Calculated properties

HZO [P-4m2, no. 115], +1.6% equibiaxial strain in (110)
functional: GGA-PBEsol
cell volume per atom: 11.2 Å^3/atom

Cd2TeSe [P-4m2]
functional: GGA-PBE
cell volume per atom: 32.6 Å^3/atom

TiSi2O6 [C2], -0.75% biaxial strain in the (001) plane
functional: PET-MAD-S 1.6 (machine-learned potential)
cell volume per atom: 14.2 Å^3/atom

SrAl2SnO6 [I-42m, no. 121], at 4 gigapascals
functional: r2SCAN meta-GGA
cell volume per atom: 10.1 Å^3/atom

Cd4Sn2SiGeO12 [R-3]
functional: MACE-MPA-0 (machine-learned potential)
cell volume per atom: 11.3 Å^3/atom

MoCr3O8 [P2/m, no. 10], under uniaxial strain of -2.4% in the [001] direction
functional: GGA-PBEsol
cell volume per atom: 9.7 Å^3/atom

KBiTi2O6 [Amm2]
functional: GGA-PBE
cell volume per atom: 12.8 Å^3/atom

Lu2Fe3Co4B3 [P6/mmm]
functional: GGA-PBE
cell volume per atom: 11.6 Å^3/atom

Li2MnCoAs2 [P-4m2, no. 115], -2.4% equibiaxial strain in (001)
functional: GGA-PBE
cell volume per atom: 14.7 Å^3/atom

WTiO4 [Pmn21], -2% biaxial strain in the (001) plane
functional: GGA-PBEsol
cell volume per atom: 10.6 Å^3/atom

InGaPSb [P3m1, no. 156], +1.2% equibiaxial strain in (0001)
functional: PET-OMat-S (machine-learned potential)
cell volume per atom: 28.7 Å^3/atom

HfNb3Al2C2 [P3m1, no. 156]
functional: GGA-PBE
cell volume per atom: 15.1 Å^3/atom